DFT results

[PBEsol] Ti2ZnAl (P4/mmm): magnetic moment = 0.0 μB per atom
[r²SCAN] Cs2Te (Pnma): electron effective mass = 0.36 electron masses
[HSE06] olivine-type LiMgAsO4: volume = 11 Å³ per atom
[isotropic Eliashberg theory in PBEsol] KPb2 (P63/mmc): superconducting temperature by isotropic Eliashberg theory = 1.1 K
[Boltzmann equation in r2SCAN] Sr2AlVO6 (Fm-3m), temperature: 600: mean lattice thermal conductivity in r2SCAN at 600 K = 4.7 W/(m K), lattice thermal conductivity in its worst direction at 600 K by the Boltzmann equation in r2SCAN = 4.67 W/(m K), ratio of the best direction's lattice thermal conductivity to the worst's at 600 K by the Boltzmann equation in r2SCAN = 1.00, mean width of the phonons, as a share of their frequency, at 600 K by the Boltzmann equation in r2SCAN = 6.0 %, share of the lattice thermal conductivity that is tunnelling between modes at 600 K by the Boltzmann equation in r2SCAN = 22 %
[r2SCAN+rVV10] CdCN2 (R-3m) (remark: without LO-TO splitting): highest zone-center phonon = 2045 cm⁻¹
[r²SCAN] RbAg3Nb4O12 (Pm): formation energy = -2.2 eV per atom
[HSE06] spinel ZnGa2O4 (Fd-3m): calculated band gap = 4.4 eV
[PBE, from the Fermi surface] Zr4ReGa3 (I4/mcm): mean plasma frequency = 2.33 eV
[r2SCAN, Reuss's bound at 300 K] NiSi2P3 (Imm2): Reuss bulk modulus at 300 K by r2SCAN = 112 GPa
[r²SCAN] half-Heusler ZrCoSb: magnetic moment = 0.0 μB per atom
[r²SCAN] Na2LiAlF6 (R3): electronic permittivity = 1.85